crystal, space group, method, volume [Å³/atom]
AuBa6Pt2, #162, PBEsol, 44.2
Se4SiZr, #88, HSE06, 21.9
Al2As3B, #44, PBEsol, 19.5
Cd2HgTe3, #44, Stillinger-Weber (force field), 33.9
PdPtS8Sn2, #2, rev-vdW-DF2, 20.7
AlGaN4Sc2, #12, r²SCAN, 10.1
RhSb3S8, R-3m, rev-vdW-DF2, 21.9
Lu6In2O, Fm-3m, MACE-MPA-0 (machine-learned potential), 23.6